{"formula": "polar o-phase (Pca21) HfO2 (001) film with 6 layers of metal ions and vacuum on both sides", "case": "polar axis c, 1×2 cell, with 2 × (OH⁻ added on the positive face and H⁺ added on the negative face), doped with 2 La for Hf and 1 O vacancy per 52 Å² cell, dopants in the middle layers", "xc": "r2SCAN+rVV10", "remark": "not checked against measurements; the doped film is only metastable; sensitive to the arrangement of H; its sign can depend on which middle layer the dopants took", "change on doping in the vacuum-level step (polarization's positive face minus polarization's negative face) [eV]": -1.53}
{"formula": "the reaction SiFI3* → SiI3* + F* on Si-terminated MnP-type RhSi(011) (axes b < a < c)", "xc": "RPBE//rev-vdW-DF2", "remark": "the path may rise further; only an estimate, as no saddle converged; a reactant or product has no intact minimum; further bonds break past the saddle; the reactant is unbound in this method, so this means little", "activation barrier from the adsorbed reactant [eV]": 0.47}